First-principles data

- Σ11 (332)[1-10] symmetric tilt grain boundary in CsCl-type RuAl: r²SCAN minimum Al-Al distance 2.51 angstrom, smallest distance between an aluminum atom and any ruthenium atom 2.40 angstrom, minimum Ru-Ru distance 2.48 angstrom
- Σ89 (850)[001] symmetric tilt grain boundary in fcc Al: r²SCAN minimum Al-Al distance 2.51 angstrom
- PdAl2 in Fm-3m: rev-vdW-DF2 minimum Al-Al distance 2.962 angstrom, closest Al-Pd contact 2.565 angstrom
- (312) twin boundary in θ-CuAl2: r²SCAN (remark: may include another fault beside the boundary) minimum Al-Al distance 2.64 angstrom, smallest distance between an aluminum atom and any copper atom 2.43 angstrom, minimum Cu-Cu distance 2.39 angstrom